ScInGaN3 [P3m1], at 6 GPa | DFT (r2SCAN) | cell parameter a: 3.149 Å | c: 7.609 Å | mass density: 6.899 g/cc | average nearest-neighbour interatomic distance: 2.195 Å | shortest Ga–X distance (X in the first shell): 2.154 Å | maximum distance from Ga to its first-shell neighbors: 2.160 Å
Li2ZnBr2Cl2 [Cmm2] | DFT-PBEsol | direction-averaged optical dielectric constant: 2.968 | long-wavelength index of refraction (isotropic average): 1.723
Co1 Ge1 W1 [P6₃mc] | SevenNet-l3i5 (machine-learned potential) | incompressibility: 198 GPa
LaSc2Zn [P4mm] | DFT-PBEsol (remark: without LO-TO splitting) | top zone-centre optical mode: 201 1/cm
Nb2RuMo [C2/m] | LDA (VWN) | computed band gap Eg: 0.00 eV
Ir1 Mo1 Pd2 [Cmcm] | optB86b-vdW | volume: 14.8 Å³/atom
H3F2 [P1], at 6 GPa | rSCAN | computed band gap Eg: 9.44 eV
Heusler Co₂MnSb, pressure: 6 GPa | PBEsol+DMFT | largest persistent d-electron local moment in the paramagnet: 3.545 μB | largest instantaneous d-shell moment m_inst: 3.689 μB
Ga1 S1 Se1 Tl1 [R3m] | r2SCAN+D4 | volume: 25.8 Å³/atom
InGaO3 [Cmc21], +1.5% uniaxial strain along [100], other dimensions held | r2SCAN+D3(BJ) | strain energy: 2.250 meV atom⁻¹ | σ (uniaxial, tension positive): 3.864 GPa
HfNbSe2Te2 [P-3m1] | rVV10 | incompressibility: 36 GPa
O2 S1 [P2₁2₁2₁], pressure: 8 GPa | HSE06+D3(BJ) | lowest Γ-point phonon frequency excluding acoustic modes (imaginary reported as negative): 96.65 1/cm
Cd1 Pb1 Se4 Sn2 [P2/m], (001)-plane biaxial strain: +0.8% | DFT-PBEsol | lowest Γ-point phonon frequency excluding acoustic modes (imaginary reported as negative): 33.79 1/cm
Al5 Rh1 [I4/mcm] | SG4 | volume: 16.3 Å³/atom
Ti4InAl [P-6m2] | DFT-PBEsol | volume: 17.0 Å³/atom
Cd4 Hg2 S1 Se4 Te1 [Cm] | DFT (r2SCAN) (remark: doubtful: the gap is so narrow that the bands may be inverted) | electron band mass: 0.05 m_e